First-principles data

1. C4 Si3 Sn1 [R3m]: SevenNet-0 (machine-learned potential) bulk modulus B 44 GPa
2. Ge2 Sn1 [P3m1]: MACE-MPA-0 (machine-learned potential) bulk modulus B 58 GPa
3. palladium (Pd): DFT (PBE) bulk modulus B 168 GPa; vs lab value: bulk modulus = 189 GPa (isothermal)
4. CsCl-type LuHg: PET-MAD-S 1.6 (machine-learned potential) bulk modulus B 76 GPa
5. Ba2 Ge1 O6 Zr1 [Amm2], constrained to the Pb2ZrGeO6 lattice: r2SCAN+rVV10 bulk modulus B 142 GPa
6. Ba1 O3 Ta1 [Pm-3m]: PET-OMAD-S (machine-learned potential) bulk modulus B 192 GPa
7. Ba1 K2 S2 [P-3m1]: DFT (r2SCAN) bulk modulus B 29 GPa
8. antiperovskite Sr3PbO: vdW-DF-cx bulk modulus B 47 GPa
9. ScIn2GaO6 [R3]: MACE-MPA-0 (machine-learned potential) bulk modulus B 161 GPa
10. diamond cubic Si [Fd-3m]: DFT (r2SCAN) bulk modulus B 97 GPa; vs lab value: bulk modulus = 97.8 GPa
11. B2 ScAl, constrained to the ScPt lattice: rev-vdW-DF2 bulk modulus B 104 GPa
12. C6 Ta3 V7 [P-62m]: PET-MAD-S 1.6 (machine-learned potential) bulk modulus B 242 GPa
13. Au1 I2 Li1 [R3m]: PET-OMat-S (machine-learned potential) bulk modulus B 21 GPa
14. Ag1 Lu1 O12 Sb4 [P-1]: PET-MAD-S 1.6 (machine-learned potential) bulk modulus B 101 GPa
15. WMo3 [P4/mmm]: PET-OMat-S (machine-learned potential) bulk modulus B 259 GPa
16. Mg3 S2 Te1 [P3m1]: PET-OMAD-S (machine-learned potential) bulk modulus B 47 GPa